Formula & Space group & Case & Functional & Wavenumber below which vibrational modes carry 50% of the heat current [cm⁻¹] & Wavenumber below which vibrational modes carry 90% of the heat current [cm⁻¹] \\
\hline
monoclinic SmLiP$_{4}$O$_{12}$ & No. 15 & 300 K & r2SCAN & 52 & 157 \\
trigonal In$_{2}$Ca$_{2}$S$_{5}$ & No. 164 & 300 K & r2SCAN+rVV10 & 65 & 118 \\